First-principles data

PBEsol gives BaSrZn4 (Imm2, #44) (remark: without LO-TO splitting) a highest Γ-point phonon frequency of 139 cm⁻¹.
EAM (force field) predicts that tungsten (W) (Pm-3n, #223) (ε_biax = +2.4% in the (110) plane, all other strains zero) (remark: without LO-TO splitting) has a highest Γ-point phonon frequency of 197 cm⁻¹.
vdW-DF-C09 gives PdTa3 (Pm-3n, #223) (remark: without LO-TO splitting) a highest Γ-point phonon frequency of 247 cm⁻¹.
PBEsol predicts that AlB2N3 (Cmc2_1, #36) (+3% equibiaxial strain in (001)) (remark: without LO-TO splitting) has a highest Γ-point phonon frequency of 1044 cm⁻¹.